Within a fit to the RPA's screening (on r2SCAN's bands), wolframite-type ScNbO<sub>4</sub> is found to have a range-separation parameter of 1.45 Å⁻¹.

Rb6HgSe4 (P63mc) was studied in a fit to the RPA's screening (on r2SCAN's bands), where its range-separation parameter equals 1.12 Å⁻¹.

Ag3Hg2In3Te8 (P-4) was studied in a fit to the RPA's screening (on r2SCAN's bands), where its range-separation parameter equals 1.12 Å⁻¹.

Within a fit to the RPA's screening (on r2SCAN's bands), Cs<sub>6</sub>MgTe<sub>4</sub> (P6<sub>3</sub>mc) is found to have a range-separation parameter of 1.07 Å⁻¹.

Within a fit to the RPA's screening (on r2SCAN's bands), chalcopyrite AgGaS2 (I-42d) is found to have a range-separation parameter of 1.27 Å⁻¹.

Within a fit to the RPA's screening (on r2SCAN's bands), ordered Cd<sub>0.5</sub>Zn<sub>0.5</sub>Te<sub>0.25</sub>Se<sub>0.75</sub> (C2) is found to have a range-separation parameter of 1.19 Å⁻¹.

Within a fit to the RPA's screening (on r2SCAN's bands), TlNdTe<sub>2</sub> (R-3m) is found to have a range-separation parameter of 1.15 Å⁻¹.

Sm<sub>3</sub>NS<sub>3</sub> (Pnma) was studied in a fit to the RPA's screening (on r2SCAN's bands), where its range-separation parameter equals 1.27 Å⁻¹.

Within a fit to the RPA's screening (on r2SCAN's bands), PbLa<sub>2</sub>Te<sub>4</sub> (I-42d) is found to have a range-separation parameter of 1.22 Å⁻¹.

Within a fit to the RPA's screening (on r2SCAN's bands), La<sub>2</sub>(CN<sub>2</sub>)<sub>3</sub> (C2/c) is found to have a range-separation parameter of 1.37 Å⁻¹.

CO<sub>2</sub> (P4<sub>2</sub>/mnm) was studied in a fit to the RPA's screening (on r2SCAN's bands), where its range-separation parameter equals 1.40 Å⁻¹.

SiAs<sub>4</sub>Se<sub>8</sub> (F-43m) was studied in a fit to the RPA's screening (on r2SCAN's bands), where its range-separation parameter equals 1.19 Å⁻¹.

Within a fit to the RPA's screening (on r2SCAN's bands), CuCd<sub>2</sub>GaTe<sub>4</sub> (I-42m) is found to have a range-separation parameter of 1.17 Å⁻¹.

Within a fit to the RPA's screening (on r2SCAN's bands), Ag<sub>2</sub>ZnIn<sub>2</sub>S<sub>5</sub> (Cm) is found to have a range-separation parameter of 1.23 Å⁻¹.

Within a fit to the RPA's screening (on r2SCAN's bands), Zr<sub>3</sub>SnO<sub>8</sub> (P-43m) is found to have a range-separation parameter of 1.49 Å⁻¹.

Within a fit to the RPA's screening (on r2SCAN's bands), Hg<sub>2</sub>CdS<sub>3</sub> (Cc) is found to have a range-separation parameter of 1.20 Å⁻¹.

Within a fit to the RPA's screening (on r2SCAN's bands), In6WO12 (R-3) is found to have a range-separation parameter of 1.40 Å⁻¹.

BaYAgSe<sub>3</sub> (Cmcm) was studied in a fit to the RPA's screening (on r2SCAN's bands), where its range-separation parameter equals 1.26 Å⁻¹.

Within a fit to the RPA's screening (on r2SCAN's bands), Ca<sub>3</sub>Ga<sub>2</sub>N<sub>4</sub> (C2/c) is found to have a range-separation parameter of 1.37 Å⁻¹.

ordered InTe<sub>0.5</sub>Se<sub>0.5</sub> (R3m) was studied in a fit to the RPA's screening (on r2SCAN's bands), where its range-separation parameter equals 1.12 Å⁻¹.

Y2ZrO5 (P21/c) was studied in a fit to the RPA's screening (on r2SCAN's bands), where its range-separation parameter equals 1.42 Å⁻¹.

Within a fit to the RPA's screening (on r2SCAN's bands), Mg2CdTe3 (Cmc21) is found to have a range-separation parameter of 1.10 Å⁻¹.

Within a fit to the RPA's screening (on r2SCAN's bands), BaAu<sub>2</sub>O<sub>4</sub> (I4<sub>1</sub>/a) is found to have a range-separation parameter of 1.36 Å⁻¹.

Within a fit to the RPA's screening (on r2SCAN's bands), AgZn<sub>2</sub>AlSe<sub>4</sub> (I-4) is found to have a range-separation parameter of 1.21 Å⁻¹.